According to DFT (PBEsol), the band of the antisymmetric C-H stretch of CH3 bonded to N (the lower in wavenumber of 2 such; 5 modes per cell) at the reacting site after the step Si-H* + HfCp(NMe2)3 → Si-Hf(C5H5)(NMe2)2* + HNMe2 on Si(100)-(2×1), with one H on each dimer atom (1.2 nm² cell) (remark: not checked against measurements; the product may have lower forms; rough, from few k-points) has an IR band intensity per simulation cell (sum over both field directions parallel to the surface) of 210 km/mol.
According to DFT (PBEsol), the band of the O-H stretch of hydrogen-bonded OH bonded to Si (the higher in wavenumber of 2 such; one mode per cell) at the reacting site after the step O-H* + Hf(OMe)4 → O-Hf(OMe)3* + MeOH on α-cristobalite SiO2(101) with 4.9 single silanols per nm² (1.6 nm² cell) (remark: not checked against measurements; the product may have lower forms; rough, from few k-points) has an IR band intensity per simulation cell (sum over both field directions parallel to the surface) of 1100 km/mol.